formula & symmetry & system & theory & remark & result \\
\hline
BaHfAs2O8 & P-3m1, no. 164 & lattice fixed to that of BaHfV2O8 & r2SCAN & - & elastic modulus C33 86.83 GPa; elastic modulus C44 37.12 GPa; Voigt-Reuss-Hill Poisson ratio ν_VRH 0.246; isotropic aggregate VP 4.850 km s⁻¹; transverse wave speed cT in a polycrystalline solid 2.814 km s⁻¹; ΘD (elastic) 364.9 K \\
Zn2HfSiO6 & R3, no. 146 & - & r2SCAN & doubtful: two programs disagree under PBEsol & elastic modulus C33 300.1 GPa; Voigt-Reuss-Hill Poisson ratio ν_VRH 0.290; isotropic aggregate VP 7.247 km s⁻¹ \\